Simulation summary

At the HSE level, a vacancy on the N sublattice complexed with an Y-on-Al substitution (VN–YAl) in wurtzite aluminium nitride (charge 0, spin 1/2, about Cs symmetry, nucleus: N with 4 Al at 1.87 to 1.89 Å, 4.18 Å from the atom with the most spin, mean of 2 alike) shows a principal component of A(¹⁴N) with the smallest absolute value of 7.14 MHz, a ¹⁴N A-tensor eigenvalue of intermediate magnitude of 7.27 MHz, a ¹⁴N hyperfine A-tensor eigenvalue with the largest absolute value of 10.5 MHz and a core-polarization correction to the ¹⁴N Fermi-contact hyperfine coupling of -0.82 MHz.